At the MVS level, monoclinic magnesium orthostannate (Mg₂SnO₄) in C2/m, no. 12 (+1.5% [100] uniaxial strain, lateral dimensions fixed) shows a mean electron mass of 0.33 m_e.
According to LDA, cubic lithium orthoantimonate (Li₃SbO₄) in P-43n, no. 218 has a mean electron mass of 0.50 m_e.
According to rev-vdW-DF2, rhombohedral CaAgTeBr in R-3m, no. 166 has a mean electron mass of 0.24 m_e.
At the rev-vdW-DF2 level, YCuSTe in R-3m shows a mean electron mass of 0.66 m_e.